an intermediate of the gas-phase ligand exchange ZrF4 + TiCl4 → ZrClF3 + TiCl3F, singlet, with both the old and the new bonds; PBE0-D3(BJ)//ωB97X-D3(BJ) (remark: not checked against measurements); enthalpy relative to the separated reactants at 298 K -21.2 kJ/mol
product complex of the gas-phase protolysis RuCp2 + CH3SH → Ru(CH3S)Cp + CpH, 2S+1 = 1; ωB97M-V//ωB97X-D3(BJ) (remark: not checked against measurements); enthalpy relative to the separated reactants at 298 K 83.5 kJ/mol
intermediate species in the vapor-phase ligand exchange of WHF5 with BH3 producing WH2F4 and BH2F, 2S+1 = 1, both reactant-side and product-side bonds present; r2SCAN-D4//ωB97X-D3(BJ) (remark: not checked against measurements); enthalpy relative to the separated reactants at 298 K -108.6 kJ/mol
the reactant complex of the gas-phase abstraction Ta(CH3O)5 + Cl → Ta(CH3O)4(HCHO) + HCl, doublet; PW6B95-D3(BJ)//ωB97X-D3(BJ) (remark: not checked against measurements); enthalpy relative to the separated reactants at 298 K -97.8 kJ/mol